| compound | system | functional | remark | Ea for permeation (highest transition state on the easiest route through the glass vs. the free gas) [eV] | diffusion barrier (highest point on the lowest-barrier path through the glass, relative to the lowest-energy site) [eV] |
|---|---|---|---|---|---|
| amorphous GeS2 | one CO2 molecule, at one cell's bottleneck, centred 2.52 Å from the nearest atom of the undisturbed glass, closest contact O to S 2.88 Å | rev-vdW-DF2 on r²SCAN+rVV10 geometries | not checked against measurements; a learned potential made the glass; the barrier is only a lower bound for its path | 0.45 | 0.77 |